First-principles data

Formula & Space group & Functional & Remark & Mixing enthalpy with respect to P$\bar{3}$m1 Mg$_{3}$Sb$_{2}$ and P$\bar{3}$m1 Mg$_{3}$Bi$_{2}$ [meV atom⁻¹] \\
\hline
Mg$_{6}$BiSb$_{3}$ & Cm, monoclinic & LAK & doubtful: it includes the strain energy of another functional's geometry & 3.168 \\
Mg$_{3}$BiSb & C2/m, monoclinic & LAK & doubtful: it includes the strain energy of another functional's geometry & 5.655 \\
Mg$_{6}$Bi$_{3}$Sb & Cm, monoclinic & PBE & - & 2.025 \\